First-principles data

Formula, Symmetry, Functional, Remark, "E_mix (ref. ScGaAl₂N₄ and ScGaY₂N₄, both Pm) [meV atom⁻¹]"
monoclinic ScGaYAlN₄, Pm, r2SCAN+D3(BJ), doubtful: it includes the strain energy of another functional's geometry, 6.901